Calculated properties

Task: estimate the ωB97M-V/SMD//B3LYP-D4 result for the aqueous cleavage of the Ge-O bond of Ge(GeH3)(OH)2-OGeH3 (a cluster model of germanium's native oxide) by HF with H3O⁺ (explicit solvation by 3 extra waters, 1 molar etchant in preassociated form, associative channel) (remark: this method missed its lab check; the change with temperature is unreliable).
Answer: Δ‡G at 80 °C (greatest increase from the reactants or any preceding local minimum) 32.3 kJ/mol and decadic logarithm of the Eyring–Polanyi rate per bond in s⁻¹ at 80 °C with the pre-formed etchant complex at 1 mol dm⁻³ 8.1

Task: estimate the r2SCAN result for interstitial-type O defect near the interface of a monoclinic HfO2(001) layer on non-crystalline SiO2 (0.3 Å into the monoclinic HfO2 from interface 2, bonded to 2 O at charge +2, bonded to 2 Hf + 1 Si at charge -2, Fermi level at the VBM of monoclinic HfO2, against O2 molecules) (remark: one site in one model; not checked against measurements).
Answer: formation energy of the defect with charge q = +2 -0.09 eV, formation energy of the defect with charge q = 0 0.79 eV, formation energy of the defect with charge q = -1 2.61 eV and formation energy of the defect with charge q = -2 4.16 eV

Task: estimate the HSE06 result for O on P's site next to Si on Ga's site in zinc-blende GaP (F-43m) (charge +1, spin 1/2, about Cs symmetry, nucleus: O with 1 Si at 1.64 Å and 1 Ga at 2.00 Å, part of the defect, 2.96 Å from the atom with the most spin) (remark: this charge is never the stable one).
Answer: ¹⁷O HFC principal value Aii (lowest in magnitude) -143 MHz, intermediate-magnitude principal value of the ¹⁷O hyperfine tensor -145 MHz, ¹⁷O principal hyperfine coupling constant (largest in magnitude) -158 MHz and core-polarization contribution to the ¹⁷O isotropic hyperfine coupling constant 0.07 MHz

Q: What does r²SCAN+rVV10 give for the reaction O-H* + (O)2SiCl2* → (O)3SiCl* + HCl (later ligand exchange; following O-H* + SiCl4 → O-SiCl3* + HCl and then O-H* + O-SiCl3* → (O)2SiCl2* + HCl; the grafted Si is bonded to three O of the surface) on monoclinic HfO2(001) hydroxylated to 7.6 bridging OH/nm² (simulation cell of area 1.06 nm²) (remark: the saddle covers only part of the step; the saddle may be that of another motion; so low a frequency is only rough)?
A: The lower bound on the imaginary frequency of the transition state is 31 1/cm.

Q: What does HSE06 ΔSCF on r²SCAN+rVV10 geometries give for a surface Si atom (bonded to 4 O, and to F of the adsorbate; 3.3 Å below the adsorbate-free surface's top heavy atom) beside adsorbed atomic F on non-crystalline SiO2 carrying 4.1 Si-CH3 terminations per nm² of surface (surface coverage 0.69 nm⁻²) (remark: its lab check passed, but had no case like this; one small patch, and a learned potential made the glass; at best metastable, as a reacted form is lower)?
A: The Si 2p3/2 BE (vs. E_vac of the adsorbate-free surface, one-point calibration to experiment) is 108.42 eV and the binding energy offset of the silicon 2p3/2 photoemission peak from the substrate's own peak is 0.32 eV.

Task: estimate the HSE06 on r²SCAN geometries result for an O atom (bonded to 2 In, 1 Ga and 1 Zn; 2.78 Å from the defect) at an O vacancy (charge +2; the missing O was bonded to 2 In and 1 Zn; nearest metals In at 2.3 Å, In at 2.5 Å, Zn at 2.8 Å, Ga at 2.9 Å and Ga at 3.0 Å) in amorphous indium gallium zinc oxide with an atomic ratio of In:Ga:Zn = 2:1:3 (remark: such values missed their lab check; a learned potential made the glass).
Answer: nuclear quadrupole coupling constant C_Q of ¹⁷O 4.64 MHz

Task: estimate the r2SCAN result for an O atom (bonded to 2 In and 1 Ga; 2.83 Å from the defect) at an O vacancy holding one H (charge +1; as H on metal; the missing O was bonded to 3 In and 1 Ga; nearest metals Ga at 1.9 Å, In at 2.3 Å, In at 2.5 Å, In at 2.8 Å and In at 3.5 Å) in amorphous indium gallium zinc oxide with an atomic ratio of In:Ga:Zn = 10:1:1 (remark: such values missed their lab check; a learned potential made the glass).
Answer: nuclear quadrupole coupling constant C_Q of ¹⁷O -3.29 MHz and asymmetry parameter of the nuclear quadrupole interaction 0.78

Q: What does HSE06 give for an Al vacancy close to the SiO2/Al0.25Ga0.75N interface for the two polar orientations of Al0.25Ga0.75N (depth 3.9 Å in Al0.25Ga0.75N, interface 2 = N-polar (000-1) Al0.25Ga0.75N meeting SiO2, 4 N nearest neighbours) (remark: one site in one model; a metastable level; not converged with the cell's size; this method missed its lab check)?
A: The Et − Ev (-1/-2), Al0.25Ga0.75N is 1.64 eV, the (-1/-2) charge transition level below the CBM of Al0.25Ga0.75N is 2.08 eV, the defect level (-1/-2) above EV of a-SiO2 is 2.57 eV and the Ec − E(-1/-2), amorphous SiO2 is 4.90 eV.

Q: What does PBEsol ΔSCF on r²SCAN+rVV10 geometries give for a Se atom (in HSe; bonded to H, and to Ge of the surface) of reacted H2Se (split into HSe (on Ge) and H (on Ge)) on bare Ge(100) p(2×2) surface with tilted dimers (surface coverage 0.78 nm⁻²) (remark: its lab check passed, but had no case like this; its calibration, in a metal, may not carry over; other products may be lower)?
A: The Se 3d5/2 BE (vs. E_vac of the adsorbate-free surface, one-point calibration to experiment) is 58.80 eV.

Task: estimate the PBEsol result for the band of the Al-C stretch of CH3 bonded to Al and Mo (mixed with the Mo-C stretch of CH3 bonded to Al and Mo; one mode per cell) at the reacting site after the step AlMe3 → AlMe2* + Me* on clean (110) surface of molybdenum (simulation cell of 1.1 nm²) (remark: the product may have lower forms).
Answer: d_avg of the bonds involved in the stretching mode 2.108 Å

Task: estimate the r²SCAN on r²SCAN+rVV10 geometries result for an N atom (in C4H11N2Zr; bonded to 2 C and Zr, and to Zr of the surface) of the adsorbed product of the step O-Zr(NMe2)3* → O-Zr(NMe2)(NMeCH2)* + HNMe2 (earlier: Zr(NMe2)4 binds at O-H and loses NMe2 as HNMe2) on hydroxylated (-111) surface of monoclinic ZrO2 with 4.5 bridging OH groups per nm² (surface coverage 0.75 nm⁻²) (remark: the product may have lower forms).
Answer: ground-state partial charge on N from Bader analysis -1.34 e, Bader charge of N with the core hole (hole charge included) -1.23 e and adsorbate's uptake of Bader electrons in response to core ionisation (overstates the charge transfer) 0.23

Q: What does RPBE ΔSCF on r²SCAN+rVV10 geometries give for a C atom (in CH3; bonded to 3 H, and to Al of the surface) of the adsorbed product of the step AlMe3 → AlMe2* + Me* on bare Al(111) (coverage 0.91 per nm²) (remark: not checked against measurements; the product may have lower forms)?
A: The ΔBE(C 1s) vs. C bonded to 3 H and Al in AlMe3(g) (adsorbate-free surface work function added) is -2.32 eV.